Formula & Case & Theory & Remark & Result \\
\hline
clean TiN(100) & tricarbonyl(trimethylenemethane)ruthenium adsorbed on a full inhibitor layer of hexafluoroacetylacetone (enol) (bound by Hhfac → C5HO2F6* + ½ H2; 2.8 per nm²), less one molecule per cell,, 10 Pa gas pressure, 1.78 nm² cell & transition-state theory on r2SCAN+rVV10 & not checked against measurements; its electronic state is in doubt; with estimated vibrations & log10 of the equilibrium fractional coverage by the intact molecule, ignoring reactions (250 °C) -6.6 \\
amorphous Si₃N₄ with 4.3×10¹⁴ cm⁻² NH₂ and 4.3×10¹⁴ cm⁻² NH & bis(2,4-dimethylpentadienyl)ruthenium adsorbed on a full inhibitor layer of acetylacetone (enol) (bound by Hacac + NH2* → C5H7O2* + NH3; 3.4 per nm²), 10 Pa gas pressure, 1.16 nm² cell & transition-state theory on rev-vdW-DF2//r2SCAN+rVV10 & not checked against measurements; one patch of a glass that a learned potential made; the slab has a lower form; with estimated vibrations & log10 of the equilibrium fractional coverage by the intact molecule, ignoring reactions (250 °C) -10.0 \\
clean Mo(110) & MoCl5 adsorbed on a full inhibitor layer of pentanenitrile (bound by BuCN → C5H8N* + ½ H2; 2.6 per nm²), less one molecule per cell,, 10 Pa gas pressure, 1.54 nm² cell & transition-state theory on rev-vdW-DF2//r2SCAN+rVV10 & not checked against measurements; with estimated vibrations & log10 of the equilibrium fractional coverage by the intact molecule, ignoring reactions (400 °C) 0.0 \\
methyl-functionalized amorphous SiO₂ representing SiOCH (Si-CH₃ density 2.8 nm⁻², OH density 1.4 nm⁻²) after the surface reaction O-H* + MoOCl₄ → O-MoOCl₃* + HCl & H2 adsorbed, 10 Pa gas pressure, 1.45 nm² cell & transition-state theory on rev-vdW-DF2//r2SCAN+rVV10 & not checked against measurements; one patch of a glass that a learned potential made; the reference surface relaxed to a lower form; the slab may have a lower form & log10 of the equilibrium fractional coverage by the intact molecule, ignoring reactions (250 °C) -7.3 \\